DFT results

In_Si at the a-Ti0.33Si0.67/Si contact (plane 2, site 1, 4 Si neighbours, sample 2) | a tunnelling model on r2SCAN (VASP, relaxed, spin orbit: False) | log10 of the specific contact resistivity in Ω·cm²: -9.11
(10-13) grain boundary in Ru with O in hole 1 and O for its roomy atom and its tight atom taken out | PET-MAD (a learned potential) | per-defect segregation energy: -1.09 eV | grain boundary energy: -0.107 J/m^2 | grain-boundary free volume: 1.62 Å
a Σ13(134) grain boundary in Cu with C in hole 1 and C for its tight atom | PET-MAD (a learned potential, grain ang: 12.5, relaxed ang: 8) | per-defect segregation energy: -1.09 eV | grain boundary energy: -0.161 J/m^2 | grain-boundary free volume: 0.527 Å
atomic oxygen on a +2% strained Re(0001) surface | r2SCAN (our DFT code, four layers) | E_ads(O) at 1/4 ML: -3.98 eV | ΔE_ads(O, 1/4 → 1/2 ML): -3.86 eV | O adsorption energy (θ = 1/2 → 1 ML): -3.38 eV | frequency of the oxygen vibration normal to the surface at 1/4 ML coverage: 523 1/cm
As_Ge at the a-Ti0.50Ge0.50/Ge contact (plane 2, site 2, 4 Ge neighbours, sample 1) | r2SCAN meta-GGA | volume expansion caused by the dopant: 0.842 Å³ | residual energy after dopant removal: -0.00025 eV | unrecovered volume change after removing the dopant (magnitude): 0.11 Å³
Ga for Si in plane 4 (site 1, with 2 Ge and 2 Si as neighbours) at a contact of amorphous Ti0.50(Si,Ge)0.50 on Si0.5Ge0.5, sample 1 | a tunnelling model on r2SCAN (VASP, relaxed) | log10 of the specific contact resistivity in Ω·cm²: -9.38
Si hopping along Si³⁺-O-Hf(for Si⁴⁺) at a Si(110)/SiO2 interface, model A (across 1: Si-O-Si 125°) at -0.1% strain | PET-MAD (a learned potential) | formation energy E_f relative to the atom in bulk crystalline Si: 3.34 eV | ΔE of the hop: 0.740 eV
O2 on Co(0001), with oxygen at 1/4 ML | the mean of r2SCAN and BEEF-vdW | O2 dissociation activation energy Ea: 0.00 eV | energy change on dissociative chemisorption of O2: -3.14 eV | Φ before O2 adsorption: 5.73 eV
Σ5 (210) boundary in rhodium containing a substitutional sulfur impurity at the expanded site | PET-MAD (a learned potential) | per-defect segregation energy: -2.14 eV | grain-boundary free volume: 0.957 Å
(31-40) ruthenium grain boundary with the atom at the spacious site removed | PET-MAD (a learned potential) | per-defect segregation energy: -0.0192 eV | grain boundary energy: 2.41 J/m^2 | grain-boundary free volume: 0.560 Å
atomic oxygen on a +4% strained Cu(111) surface | PET-MAD (a learned potential) | E_ads(O) at 1/4 ML: -2.90 eV | ΔE_ads(O, 1/4 → 1/2 ML): -1.72 eV | O adsorption energy (θ = 1/2 → 1 ML): -0.00184 eV | frequency of the oxygen vibration normal to the surface at 1/4 ML coverage: 426 1/cm
Σ27(115) boundary in rhodium | PET-MAD (a learned potential) | grain boundary energy: 1.26 J/m^2 | grain-boundary free volume: 0.324 Å
O/W(110) system after a total O2 exposure of 10 L at T = 450 K | BEEF-vdW (VASP) | adsorption energy of the last O atoms added: -3.60 eV | average adsorption energy per O atom: -3.87 eV
atomic oxygen on a +6% strained Pt(111) surface | BEEF-vdW (VASP) | E_ads(O) at 1/4 ML: -1.49 eV | ΔE_ads(O, 1/4 → 1/2 ML): -1.08 eV | O adsorption energy (θ = 1/2 → 1 ML): -0.382 eV | ΔWF at 1/4 ML coverage: 0.21 eV
As in a void of the film (site 3, with 2 Ti and 6 Si as neighbours) at a contact of amorphous Ti0.50Si0.50 on Si, sample 6 | HSE06 (our DFT code, unrelaxed) | E_seg (bulk → site): 3.13 eV | change in electron Schottky barrier height: -0.044 eV
hydrogen diffusion via Si⁰–Si²⁺–O at the +1.0% strained Si(001)/SiO2 interface (model A, entry 30, d(Si–Si) = 2.39 Å, ∠Si–O–Si = 141°) for charge q = +1 | HSE06 hybrid DFT | formation energy E_f with respect to the atom in crystalline silicon and a host of the same charge: -1.53 eV | ΔE of the hop: 0.129 eV | E_mig: 1.73 eV
a Σ11(113) grain boundary in Mo with C in hole 1 and S in hole 3 and its roomy atom taken out | r2SCAN (our DFT code, on a learned potential's structure, coarse mesh) | per-defect segregation energy: -1.15 eV | grain boundary energy: 1.98 J/m^2
Se for Si in the film (site 2, with 4 Ti and 2 Si as neighbours) at a contact of amorphous Ti0.50Si0.50 on Si, wide sample 3 | HSE06 + SOC | E_seg (bulk → site): -2.10 eV | change in electron Schottky barrier height: -0.0225 eV
Ge hopping along Si²⁺-O-Si⁴⁺ at a rough Si(001)/SiO2 interface (across 15: Si-O-Si 142°) at -4.5% strain | HSE06 hybrid DFT | ΔE of the hop: 0.499 eV | E_mig: 0.83 eV
one xenon atom migrating via the Si⁰–Si⁺¹–O pathway (entry 5, with a 2.38 Å Si–Si bond and a 124° Si–O–Si angle) at the model A interface between (111) silicon and SiO2 at a strain of -2.4% | PET-MAD (a learned potential) | formation energy E_f relative to the atom in bulk crystalline Si: -1.77 eV | ΔE of the hop: -5.04 eV
C hopping along O-Si⁴⁺-O at a Si(001)/SiO2 interface, model A (around 31: Si-O-Si 161° and 148°) at -1.5% strain | PET-MAD (a learned potential) | ΔE of the hop: -0.377 eV | E_mig: 1.86 eV
O–Si⁴⁺–O hop of Sb around site 105 (∠Si–O–Si = 144° and 167°) in a-SiO2 with one VO at strain ε = +0.5% | PET-MAD (a learned potential) | formation energy E_f relative to the atom in bulk crystalline Si: 3.83 eV | ΔE of the hop: -1.07 eV
Ga hopping along O-Y(for Si⁴⁺)-O at a Si(110)/SiO2 interface, model C (around 1: Si-O-Si 123° and 144°) | PET-MAD (a learned potential) | ΔE of the hop: 0.306 eV | E_mig: 0.379 eV
P-doped a-Ti0.50Si0.50/Si contact sample 7 (dopant on Si site 3, layer 1, coordination: 4 Ti + 2 Si) | HSE06 (VASP, unrelaxed) | E_seg (bulk → site): -1.21 eV | change in electron Schottky barrier height: -0.127 eV